Simulation summary

titanium chromium sulfide Ti3Cr3S (space group No. 8), (010) biaxial strain, ε = +2.4% by PET-MAD-S 1.6 (machine-learned potential) -> volume 14.3 Å³/atom
zirconium sulfide ZrS2, 2D slab, uniaxial Δa/a0 = -0.75%, with a the shortest lattice vector by LDA (remark: without LO-TO splitting) -> highest zone-center phonon 348 cm-1
hafnium niobium vanadium silicide Hf2NbVSi4 (space group No. 47) by PBE -> formation energy -0.34 eV/atom
vanadium iron nitride VFeN2 (space group No. 115), uniaxially strained by -2% along [100] by PBEsol -> lattice constant c 4.243 Å, density 5.721 g/cm³, mean distance to the nearest neighbour 1.841 Å, shortest distance from N to its first shell of neighbours 1.828 Å, longest distance from N to its first shell of neighbours 1.875 Å, mean transverse strain 0.801 %
InSb (space group P63/mmc) by PET-OMat-S (machine-learned potential) -> energy relative to the wurtzite structure 163.7 meV/atom
HgTi3 intermetallic (space group No. 221) by LDA -> density of states within about 0.2 eV of the Fermi level 1.190 states/eV per atom, mean Fermi velocity 2.315 10⁵ m/s, shear modulus (Hill average) 55.77 GPa, Young's modulus (Hill average) 147.6 GPa, elastic constant C11 191.0 GPa, elastic constant C12 113.6 GPa
ordered Sn0.125Si0.875C (space group No. 156), sheared by +6.75% between the [11-20] and [0001] axes by PW91 -> computed smallest direct gap 2.285 eV
ordered Si0.5Ge0.25Sn0.25 (space group No. 115), (001) biaxial strain, ε = -2.4% by PBE (remark: doubtful: the gap is so narrow that the bands may be crossed or inverted) -> computed band gap 0.09 eV
rock-salt KCl (space group Fm-3m), -3.6% biaxial strain in the (001) plane by PBE0@PBE -> computed band gap 7.29 eV [experimental value: unstrained KCl (rocksalt, Fm-3m): band gap = 8.4 eV]
Zr2TiSiO8 (space group Cmm2) by mBJ (remark: doubtful) -> electron effective mass 3.42 m_e
gallium arsenide Ga4As3 (space group No. 166) by PBE (remark: without LO-TO splitting) -> highest zone-center phonon 162 cm-1
tungsten titanium carbide WTiC (space group No. 33), +1.5% (001) biaxial strain, out-of-plane dimension fixed by PBE -> density of states within about 0.4 eV of the Fermi level 0.466 states/eV per atom, energy relative to the unstrained cell 10.20 meV/atom, mean in-plane stress, positive in tension 8.470 GPa